Aluminum substituting for zinc in AsNiZn (space group F-43m, no. 216) (sublattice concentration 1/8) was studied in PBEsol+DMFT, where its largest lasting moment of a d shell in the paramagnet equals 0.038 μB and its largest instantaneous moment of a d shell equals 0.944 μB.